Simulation summary

amorphous MoO3 with 4.1 OH per nm² (a model of molybdenum's native oxide) versus amorphous SiO2 with 4.1 OH per nm², initial uptake of Mo(C6H6)2 with no inhibitor, precursor at 10 Pa | transition-state theory on rev-vdW-DF2//r²SCAN+rVV10 (no better than guessing on published processes) (remark: this method missed its lab check on sticking probabilities; first steps on ideal surfaces, not a film's selectivity; one patch of a glass that a learned potential made; the limits are for a further step that takes 1 s or no time; the slab has a lower form; this approach missed its lab check on selectivity; uptake on SiO2 may be too low; uptake on oxidised Mo may be too high) | lower bound on log10 of the oxidized Mo:SiO$_{2}$ uptake-rate ratio at 150 °C: 4.5 | lower bound on log10 of the oxidized Mo:SiO$_{2}$ uptake-rate ratio at 250 °C: 4.5 | lower bound on log10 of the oxidized Mo:SiO$_{2}$ uptake-rate ratio at 350 °C: 4.4 | upper limit of log10 of the uptake rate on oxidised Mo over that on SiO$_{2}$ at 150 °C: 7.9 | upper limit of log10 of the uptake rate on oxidised Mo over that on SiO$_{2}$ at 250 °C: 9.8 | upper limit of log10 of the uptake rate on oxidised Mo over that on SiO$_{2}$ at 350 °C: 11.1